Computed values

Q: What does r2SCAN+rVV10 give for Hf₀.₅Zr₀.₅O₂:(Ca,Ta) in the polar Pca2₁ phase, on 6.25% and 12.5% of cation sites respectively (zero stress, one Hf₁₃Zr₁₃Ta₄Ca₂O₆₄ special quasirandom structure (SQS))?
A: The Q_Bader(Ta), mean is 3.03 e, the Q_Bader(Hf), mean is 2.73 e, the Q_Bader(Zr), mean is 2.69 e, the Q_Bader(Ca), mean is 1.58 e and the Q_Bader(O), mean is -1.34 e.

Task: estimate the r2SCAN+rVV10 result for Mg,Ta:HfO₂, orthorhombic Pbcn, 6.25% Mg + 12.5% Ta on cation sites (zero stress, one Hf₂₆Ta₄Mg₂O₆₄ special quasirandom structure (SQS)).
Answer: Q_Bader(Ta), mean 3.05 e, Q_Bader(Hf), mean 2.73 e, Q_Bader(Mg), mean 1.77 e and Q_Bader(O), mean -1.36 e